Simulation summary

Calculations on Pd substituting for Ir in amorphous Ir₄₅Ta₅₅ (averaged over sites) with r²SCAN (remark: this method missed its lab check; a learned potential made the glass; only 2 sites gave a value; sites were chosen for an easy hop of the host's atom) yield an activation energy of the vacancy hop relative to Ir's own (barrier difference less binding) of -0.20 eV.
Calculations on Be substituting for Ir in amorphous Ir₄₅Ta₅₅ (averaged over sites) with PBEsol on r²SCAN geometries (remark: the same calculation in r2SCAN missed its lab check; a learned potential made the glass; only 2 sites gave a value; sites were chosen for an easy hop of the host's atom) yield an activation energy of the vacancy hop relative to Ir's own (barrier difference less binding) of 0.32 eV.